Simulation summary

crystal & case & method & remark & net areal density of Ir atoms added per cycle at 100 °C [atoms/nm²] & net areal density of Ir atoms added per cycle at 200 °C [atoms/nm²] & net areal density of Ir atoms added per cycle at 300 °C [atoms/nm²] & net areal density of Ir atoms added per cycle at 400 °C [atoms/nm²] \\
\hline
three-reactant thermal ALD of iridium on the Ir(100) facet, with an Ir(CH$_2$CHCH$_2$)$_3$ dose, then an O$_2$ dose, then a H$_2$ dose & doses: 10 Pa for 2 s then 100 Pa for 10 s then 100 Pa for 10 s, with 5 s purges & a mean-field microkinetic model on RPBE//rev-vdW-DF2 (worse than guessing on published processes) & this model missed its lab check; the model has no sink for the precursor's carbon, so any that stays limits growth; etching; that may be false, as this functional puts deposition too far uphill; etching may be this functional's error & -20000 & -1.2e+07 & -8.8e+06 & -6.5e+06 \\